Calculated properties

According to revTPSS, SrHfN₂ in P4/nmm (at 20 GPa) has an effective mass of electrons of 0.25 m0. At the mBJ level, Mg2CdZnS4 in I-42m shows an effective mass of electrons of 0.30 m0. At the rVV10 level, W3MoSe8 in Imm2 (+3% uniaxial strain along [001]) (remark: doubtful) shows an effective mass of electrons of 0.74 m0. At the DFT (PBE) level, a free-standing 2D crystal of SnSb₂S₂Te₂ (remark: doubtful) shows an effective mass of electrons of 0.29 m0. At the GLLB-SC level, ZrSiC₂ in R3m shows an effective mass of electrons of 0.60 m0. According to PBE+D3(BJ), In₄TeSe₂S in P3m1 has an effective mass of electrons of 0.07 m0. According to r2SCAN meta-GGA, RbLiMgF₄ in P4/mmm (at 4 GPa) has an effective mass of electrons of 0.58 m0. According to vdW-DF-cx, K₄NaCl₅ in C2/m has an effective mass of electrons of 0.45 m0. According to DFT (PBE), HfTi₃O₈ in Pm (-2% biaxial strain in the (001) plane) has an effective mass of electrons of 2.24 m0. At the DFT (PBE) level, ilmenite-type MgGeO₃ shows an effective mass of electrons of 0.34 m0. At the DFT-LDA level, NaBiPI in R3m (remark: doubtful) shows an effective mass of electrons of 0.30 m0. At the r²SCAN+rVV10 level, LiBiWO₆ in Imma shows an effective mass of electrons of 0.76 m0. According to DFT (PBE), hexagonal Y₂O₃ in P-3m1 has an effective mass of electrons of 0.80 m0. At the mBJ level, LiZnPTe₄ in I-4 shows an effective mass of electrons of 0.80 m0. At the PBE+D3(BJ) level, In₄SeS₃ in P3m1 shows an effective mass of electrons of 0.12 m0. According to DFT (PBEsol), W₃MoO₁₂ in P4 (-3.6% biaxial strain in the (100) plane) (remark: doubtful) has an effective mass of electrons of 0.24 m0.